Calculated properties

Q: What does LDA+U give for BaSrCu2O8 (P1) (remark: doubtful: it includes the strain energy of another functional's geometry)?
A: The BaCuO4–SrCuO4 mixing energy (P-1 endmembers as reference) is 8.415 meV atom⁻¹.